Formula, Theory, d_min(adatom–Se) at the saddle point of the lowest-energy hopping path [Å], Height above the topmost atom of the clean surface at the saddle point of the lowest-barrier hop [Å], net atomic charge from Bader analysis at the saddle of the easiest hop [e], Size of the adatom's Hirshfeld spin moment at the activated state of the easiest hop [μ_B]
a single Cu adatom on monolayer MoSe2, r2SCAN+rVV10, 2.34, 1.65, 0.26, 0.35